{"formula": "amorphous In-Ga-Zn oxide (In:Ga:Zn = 1:4:1)", "case": "Ga atom (bonded to 4 O; 3.89 Å from the defect) at an O vacancy (charge +2; the missing O was bonded to 2 Ga and 1 Zn; nearest metals Ga at 1.9 Å, Zn at 2.1 Å, Ga at 2.6 Å, Ga at 3.4 Å and Ga at 3.4 Å)", "xc": "HSE06 on r2SCAN geometries", "remark": "such values missed their lab check; a learned potential made the glass; includes a lasting rearrangement of the glass", "NQCC C_Q for Ga-71 [MHz]": 17.8}
{"formula": "amorphous oxide of Ga and Zn in the atomic ratio 5:1", "case": "Ga atom (bonded to 4 O; 3.70 Å from the defect) at an O vacancy holding one H (charge -1; as H on metal; the missing O was bonded to 2 Ga and 1 Zn; nearest metals Ga at 1.4 Å, Ga at 1.8 Å, Zn at 2.8 Å, Ga at 3.2 Å and Ga at 3.3 Å)", "xc": "HSE06 on r2SCAN geometries", "remark": "such values missed their lab check; a learned potential made the glass; metals trap two of the electrons", "NQCC C_Q for Ga-71 [MHz]": 26.0}
{"formula": "amorphous In-Ga oxide (In:Ga = 1:5)", "case": "Ga atom (with a share of the trapped electrons; neighbours O at 1.89, 1.94 and 1.95 Å; nearest metal In at 2.62 Å; 2.57 Å from the defect) at interstitial H (charge -1; as a hydroxyl; nearest metals In at 2.5 Å, Ga at 2.6 Å, Ga at 2.6 Å, In at 3.0 Å and Ga at 3.2 Å)", "xc": "HSE06 on r2SCAN geometries", "remark": "such values missed their lab check; a learned potential made the glass; metals trap two of the electrons, and in HSE06 such forms are almost never as stable as charge +1", "NQCC C_Q for Ga-71 [MHz]": -17.8, "quadrupolar asymmetry parameter η_Q": 0.51}
{"formula": "amorphous Ga-Zn oxide (Ga:Zn = 1:2)", "case": "Ga atom (bonded to 4 O at 1.80 to 1.91 Å), defect-free, quenched sample 6", "xc": "HSE06 on r2SCAN geometries", "remark": "such values missed their lab check; a learned potential made the glass; the sign means little, as η is near 1", "NQCC C_Q for Ga-71 [MHz]": -16.7}
{"formula": "non-crystalline In–Ga–Zn oxide with [In]:[Ga]:[Zn] = 2:3:1", "case": "Ga atom (bonded to 4 O; 3.22 Å from the defect) at an O vacancy holding one H (charge +1; as H on metal; the missing O was bonded to 2 Ga and 1 Zn; nearest metals Ga at 1.7 Å, Zn at 2.2 Å, Ga at 2.2 Å, Zn at 2.8 Å and Ga at 3.2 Å)", "xc": "r2SCAN meta-GGA", "remark": "such values missed their lab check; a learned potential made the glass; includes a lasting rearrangement of the glass", "NQCC C_Q for Ga-71 [MHz]": 14.9, "quadrupolar asymmetry parameter η_Q": 0.76}
{"formula": "non-crystalline In–Ga–Zn oxide with [In]:[Ga]:[Zn] = 3:2:1", "case": "Ga atom (bonded to 5 O; 3.45 Å from the defect) at an O vacancy holding two H (charge +2; as one H on metal and a hydroxyl; the missing O was bonded to 3 In and 1 Ga; nearest metals In at 2.1 Å, In at 2.2 Å, Ga at 2.4 Å, In at 2.4 Å and Ga at 3.7 Å)", "xc": "HSE06 on r2SCAN geometries", "remark": "such values missed their lab check; a learned potential made the glass", "NQCC C_Q for Ga-71 [MHz]": -31.1}
{"formula": "amorphous oxide of In and Ga in the atomic ratio 1:2", "case": "Ga atom (bonded to 5 O; to 6 O without the defect; 3.60 Å from the defect) at interstitial H (charge -1; as H on metal; nearest metals In at 1.7 Å, In at 2.3 Å, Ga at 3.0 Å, In at 3.1 Å and Ga at 3.1 Å)", "xc": "LAK on r2SCAN geometries", "remark": "such values missed their lab check; a learned potential made the glass; usually not the lowest form at this charge", "NQCC C_Q for Ga-71 [MHz]": 15.5}
{"formula": "amorphous Ga-Zn oxide (Ga:Zn = 2:1)", "case": "Ga atom (bonded to 4 O; 3.90 Å from the defect) at interstitial H (charge -1; as H on metal; nearest metals Ga at 1.6 Å, Zn at 2.1 Å, Zn at 2.8 Å, Ga at 2.9 Å and Zn at 3.5 Å)", "xc": "HSE06 on r2SCAN geometries", "remark": "such values missed their lab check; a learned potential made the glass; usually not the lowest form at this charge; includes a lasting rearrangement of the glass", "NQCC C_Q for Ga-71 [MHz]": 34.3}
{"formula": "non-crystalline In–Ga–Zn oxide with [In]:[Ga]:[Zn] = 1:2:1", "case": "Ga atom (bonded to 4 O; 3.40 Å from the defect) at interstitial H (charge +1; as a hydroxyl; nearest metals Ga at 2.5 Å, Zn at 2.5 Å, Zn at 2.6 Å, In at 2.8 Å and Ga at 3.0 Å)", "xc": "LAK on r2SCAN geometries", "remark": "such values missed their lab check; a learned potential made the glass", "NQCC C_Q for Ga-71 [MHz]": 14.7}
{"formula": "non-crystalline Ga2O3", "case": "Ga atom (bonded to 4 O; 2.43 Å from the defect) at interstitial H (charge -1; as a hydroxyl; nearest metals Ga at 2.4 Å, Ga at 2.6 Å, Ga at 3.0 Å, Ga at 3.4 Å and Ga at 3.4 Å)", "xc": "LAK on r2SCAN geometries", "remark": "such values missed their lab check; a learned potential made the glass; metals trap two of the electrons; includes a lasting rearrangement of the glass", "NQCC C_Q for Ga-71 [MHz]": 15.3}
{"formula": "amorphous oxide of Ga and Zn in the atomic ratio 1:5", "case": "Ga atom (bonded to 4 O; 3.80 Å from the defect) at an O vacancy holding one H (charge +1; as H on metal; the missing O was bonded to 1 Ga and 2 Zn; nearest metals Zn at 1.7 Å, Zn at 1.8 Å, Ga at 2.9 Å, Zn at 3.0 Å and Zn at 3.5 Å)", "xc": "LAK on r2SCAN geometries", "remark": "such values missed their lab check; a learned potential made the glass", "NQCC C_Q for Ga-71 [MHz]": 22.7}
{"formula": "amorphous In-Ga-Zn oxide (In:Ga:Zn = 1:3:6)", "case": "Ga atom (bonded to 4 O; 3.15 Å from the defect) at an O vacancy with one H 3.7 Å away (charge -1; as H on metal; the missing O was bonded to 1 Ga and 3 Zn; the metals nearest to the vacant site are Ga at 1.3 Å, Ga at 1.7 Å, Zn at 2.3 Å, Zn at 3.3 Å and Zn at 3.4 Å)", "xc": "LAK on r2SCAN geometries", "remark": "such values missed their lab check; a learned potential made the glass; metals trap two of the electrons, and in HSE06 such forms are almost never as stable as charge +1", "NQCC C_Q for Ga-71 [MHz]": 15.6}